wurtzite GaN (P63mc), Cd on Ga's site next to In on Ga's site, charge 0, spin 1/2, about Cs symmetry, nucleus: Ga with 4 N at 1.94 to 1.95 Å, 4.36 Å from the atom with the most spin, mean of 2 alike / r2SCAN on HSE06 geometries (remark: the isotropic part lacks core polarization; in a test radical the isotropic part was over 25% off the all-electron value) / Fermi contact term for ⁶⁹Ga: -12.9 MHz / axial hyperfine coupling constant b of ⁶⁹Ga (with A∥ = a + 2b): 0.56 MHz
Si(100)-(2×1):H with one H per dimer atom, etch step (*Si)2(*SiH)SiH + F2(g) → (*Si)(*SiH)SiHF + *SiF (F2 breaking the Si-Si back bond; doped with P; P in place of a subsurface Si, two bonds from the site), simulation cell of 1.18 nm² / r2SCAN+rVV10 (remark: a state is metallic, and so sensitive to the k-mesh; for very heavy doping, and the dopant's effect is uncertain by about 0.1 eV) / ZPE correction to the reaction energy (separated reactants → product): 0.08 eV